Simulation summary

tetragonal AlScGe [I4/mmm], (001) surface plane, film thickness 13.7 Å; WC; calculated VBM–CBM gap 0.00 eV
hexagonal tin dioxide [P6$_{3}$/mmc]; EV93; CBM effective mass 0.28 m_0 [observed: SnO2 (rutile, P42/mnm): electron mass = 0.24 m_e]
rhombohedral Al$_{10}$MgO$_{16}$ [R3m], point defect F$_\text{O}$ (site 1 of 8), site fraction 1/16; r2SCAN; lattice parameter a 5.723 Å; c lattice constant 27.25 Å; ⟨d⟩ from the doped site to its 4 NNs 2.068 Å; relative variation of the volume per atom 3.349 %
tetragonal TiCdNa$_{2}$O$_{4}$ [I-4], point defect N$_\text{O}$, site fraction 1/16; r2SCAN; total spin moment m$_{s}$ of the cell 1 μB; largest on-site spin moment 0.688 μB
tetragonal MgKRbH$_{4}$ [I4mm], (100) surface plane, film thickness 4.1 Å; LDA; VBM depth below vacuum 3.50 eV
hexagonal MoTiS$_{2}$Te$_{2}$ [P-6m2], point defect Sb$_\text{Mo}$, site fraction 1/4; vdW-DF-cx; D(E) averaged from about 0.4 eV below to about 0.4 eV above E$_{F}$ 0.543 states/eV per atom
tetragonal AgBaSeF [P4/nmm], (100) surface plane, film thickness 6.5 Å; PBEsol; EA 2.41 eV
CaZnIn4, (110) film, about 13 Å thick (on the ordered crystal's own axes); HISS; D(E) averaged from about 0.2 eV below to about 0.2 eV above E$_{F}$ 0.317 states/eV per atom
orthorhombic MoW$_{5}$Ta [Fmm2]; r²SCAN+SOC; D(E) averaged from about 0.4 eV below to about 0.4 eV above E$_{F}$ 0.405 states/eV per atom
TiRh3 [Pm-3m], Bi substituting for Ti, 11.1% Bi; r2SCAN; lattice parameter a 3.842 Å; ⟨d⟩ from the doped site to its 12 NNs 2.790 Å; relative variation of the volume per atom 1.660 %
tetragonal ordered Ba$_{0.0625}$Sr$_{0.9375}$ [P4/mmm], neutral point defect Ba$_\text{i}$, calculated in a cell of 32 atoms; r2SCAN; D(E) averaged from about 0.4 eV below to about 0.4 eV above E$_{F}$ 1.230 states/eV per atom
tetragonal BiPd$_{6}$Zr [P4/mmm], point defect Pb$_\text{Bi}$, site fraction 1/4; vdW-DF2; D(E) averaged from about 0.4 eV below to about 0.4 eV above E$_{F}$ 0.399 states/eV per atom
Zr5Al [P-62m]; HSE06; D(E) averaged from about 0.4 eV below to about 0.4 eV above E$_{F}$ 0.579 states/eV per atom
cubic AlCuCoRu [F-43m]; HSE06; total magnetic moment per atom 0.47 μ_B/atom
gamma′-Ni3Al [Pm-3m], (311) surface, 4.2 Å film; PBEsol; electron work function 4.75 eV
monoclinic BaSbAs$_{2}$ [C2/m]; HSE06 (remark: doubtful: it includes the strain energy of another functional's geometry); ΔH$_{f}$ -0.73 eV/atom